Computed values

- ZrAg5 (C2/m): DFT (r2SCAN) electrons per atom (filled shells, Zr 4d) 3.2, band centre from the Fermi level (filled shells, Zr 4d) -1.91 eV, electrons per atom (filled shells, Ag 4d) 9.8, band centre from the Fermi level (filled shells, Ag 4d) -4.99 eV
- BaPt2Zn3 (P6/mmm): DFT (r2SCAN) electrons per atom (filled shells, Ba 5p) 6.0, band centre from the Fermi level (filled shells, Ba 5p) -13.67 eV, electrons per atom (filled shells, Pt 5d) 9.4, band centre from the Fermi level (filled shells, Pt 5d) -3.17 eV, electrons per atom (filled shells, Zn 3d) 10, band centre from the Fermi level (filled shells, Zn 3d) -7.50 eV
- HfZrCS (P-3m1): DFT (r2SCAN) electrons per atom (filled shells, Hf 5d) 2.9, electrons per atom (filled shells, Zr 4d) 2.9, band centre from the Fermi level (filled shells, Zr 4d) -3.70 eV, electrons per atom (filled shells, C 2p) 3.3, band centre from the Fermi level (filled shells, C 2p) -3.84 eV, electrons per atom (filled shells, S 3p) 4.6
- Ba3CaSn2O9 (P-3m1): DFT (r2SCAN) electrons per atom (filled shells, O 2p) 5.1, band centre from the Fermi level (filled shells, O 2p) -1.59 eV